α-cristobalite SiO2(101) surface with a single-silanol density of 4.9 nm⁻², reaction O-ZnMe* + H → O-Zn(CH2)* + H2 (hydrogen abstraction by a radical; following O-H* + ZnMe2 → O-ZnMe* + CH4; the grafted Zn is bonded to one O of the surface), cell cross-section 1.63 nm² parallel to the surface by transition-state theory on ωB97M-V//r2SCAN+rVV10 (remark: not checked against measurements) => log10 of the reaction rate per free site in s⁻¹ from the gas at 1 Torr and 100 °C -0.1, log10 of the reaction rate per free site in s⁻¹ from the gas at 1 Torr and 200 °C 0.9, log10 of the reaction rate per free site in s⁻¹ from the gas at 1 Torr and 300 °C 1.5, log10 of the reaction rate per free site in s⁻¹ from the gas at 1 Torr and 400 °C 2.0